Computed values

formula & symmetry & case & functional & remark & result \\
\hline
Br2 Cd1 Cl1 Rb1 & P21/m & -0.75% biaxial strain in the (001) plane & PET-OMAD-S (machine-learned potential) & - & energy relative to the unstrained cell 0.217 meV/atom; mean in-plane stress, positive in tension -0.146 GPa \\
K1 S8 & I4/mmm & - & HSE06 & without LO-TO splitting & highest zone-center phonon 725 cm⁻¹ \\
In2 Se1 & P-3m1 & -1% biaxial strain in the (11-20) plane & TM & - & calculated band gap 0.00 eV \\
Ca6 Se8 Zr1 & Fm-3m & -0.75% biaxial strain in the (001) plane & HSE06 & - & calculated smallest direct gap 2.542 eV; energy relative to the unstrained cell 1.063 meV/atom; mean in-plane stress, positive in tension -0.845 GPa \\
Mg1 Pb3 Se6 Sn2 & C2/m & at 4 GPa & r2SCAN & - & volume 25.6 Å³ per atom \\
C2 Mo3 P2 Ti1 & P3m1 & - & HSE06 & - & calculated band gap 0.00 eV \\
Ni2 W1 & Immm & +2% biaxial strain in the (001) plane & r2SCAN+rVV10 & - & volume 12.3 Å³ per atom \\
As3 Ga4 In1 P2 & R3m & at 2 GPa & PBEsol & without LO-TO splitting & highest zone-center phonon 378 cm⁻¹ \\